DFT results

At the r2SCAN meta-GGA level, monoclinic Al4 Dy1 Fe1 in P21/m, no. 11 shows a bulk modulus of 92 GPa. At the r2SCAN meta-GGA level, Ti2TlC MAX phase shows a bulk modulus of 135 GPa.